Within optB88-vdW//r2SCAN+rVV10, the reaction O-H* + HfCl4 → O-HfCl3* + HCl at a full inhibitor layer of 1-hexyne (bound by BuCCH + OH* → C6H9* + H2O; 5.0 per nm²), less one molecule per cell, on a-HfO₂ slab with 6.7 surface OH per nm² (1.19 nm² of surface per supercell) (remark: not checked against measurements; from a constrained structure, not a true saddle; one patch of a glass that a learned potential made; the true top may be higher) is found to have an energy of the transition state with respect to the separated reactants of -0.27 eV, a transition-state energy relative to the adsorbed state of 0.51 eV and a shift of the transition-state energy by the inhibitor, inhibited less uninhibited surface, each at its best site of 1.22 eV. The reaction Al(iBu)3 → C12H26Al* + H* (by C-H scission; Al(iBu)3 = triisobutylaluminium) at a full inhibitor layer of aniline (bound by aniline → C6H6N* + ½ H2; 1.9 per nm²) on clean Ru(0001) surface (1.57 nm² of surface per supercell) was studied in r2SCAN+rVV10 (remark: not checked against measurements), where its energy of the transition state with respect to the separated reactants equals -0.79 eV, its transition-state energy relative to the adsorbed state equals 1.19 eV, its shift of the transition-state energy by the inhibitor, inhibited less uninhibited surface, each at its best site equals 1.96 eV and its energy change of reaction from isolated reactants to adsorbed products equals -1.71 eV. Within transition-state theory on r2SCAN+rVV10, the reaction [C5H14NSi]* + Si(OH)(OtBu)3 → OH* + [C5H14NSi]Si(OtBu)3* (Si(OH)(OtBu)3 = tris(tert-butoxy)(hydroxy)silane) at a full inhibitor layer of (dimethylamino)trimethylsilane (bound by SiMe3(NMe2) → SiC5H14N* + ½ H2; 2.0 per nm²), less one molecule per cell, on clean W(110) surface (supercell area 1.48 nm², p_gas = 10 Pa) (remark: not checked against measurements; from a constrained structure, not a true saddle; the final products' energy is unknown; with estimated vibrations) is found to have a log10(r_net / s⁻¹) per site at 150 °C, competing reactions neglected of -31.8, a log10(r_net / s⁻¹) per site at 250 °C, competing reactions neglected of -26.3 and a log10(r_net / s⁻¹) per site at 350 °C, competing reactions neglected of -22.7. Within transition-state theory on r2SCAN+rVV10, the reaction O-H* + Mo(MeCp)(CO)2(NO) → O-Mo(CO)2(NO)* + MeCpH (Mo(MeCp)(CO)2(NO) = dicarbonyl(methylcyclopentadienyl)(nitrosyl)molybdenum) at a full inhibitor layer of acetic acid (bound by AcOH + OH* → C2H3O2* + H2O; 3.4 per nm²) on a-SiO₂ slab with 4.1 surface OH per nm² (supercell area 1.45 nm², p_gas = 10 Pa) (remark: not checked against measurements; one patch of a glass that a learned potential made; the slab has a lower form; with estimated vibrations) is found to have a log10(r_net / s⁻¹) per site at 150 °C, competing reactions neglected of -22.0, a log10(r_net / s⁻¹) per site at 250 °C, competing reactions neglected of -18.0 and a log10(r_net / s⁻¹) per site at 350 °C, competing reactions neglected of -15.3. The reaction C4H11O3Si* + H2 → Si(nBu)(OH)3 + H* at a full inhibitor layer of butyltrihydroxysilane (bound by Si(nBu)(OH)3 → SiC4H11O3* + ½ H2; 5.6 per nm²) on bare (100) face of TiN (1.78 nm² of surface per supercell) was studied in RPBE//r2SCAN+rVV10 (remark: r2SCAN+rVV10 missed its lab check on layers' densities and losses), where its energy change of reaction from isolated reactants to adsorbed products equals 2.67 eV, its E(separated products) − E(separated reactants) equals -0.72 eV and its energy cost of desorbing the volatile by-product equals -3.39 eV.